Calculated properties

O6 Pb1 Sr1 Ti2 (#225) by RPBE (remark: doubtful: it includes the strain energy of another functional's geometry) => energy of mixing from SrTiO3 and PbTiO3 in the Pm-3m structure -0.529 meV/atom